According to PBE+U, V2In3O9 (P21) has a net spin moment of 0.1 μ_B/atom.
According to optPBE-vdW, PdPt4FeSb (P4/mmm) has a net spin moment of 0.0 μ_B/atom.
According to PBEsol, Pd5Co (C2/m) has a net spin moment of 0.6 μ_B/atom.
At the OFR2 level, Co2La (Fd-3m) (ferromagnetic (001) planes stacked antiferromagnetically) (remark: doubtful) shows a net spin moment of 0.0 μ_B/atom.